{"compound": "(110) tetragonal RhCu4Al5 surface", "space_group": "P4/m", "system": "13.9 Å thick", "method": "HISS", "remark": "doubtful: it includes the strain energy of another functional's geometry", "surface formation energy [J/m2]": 1.6}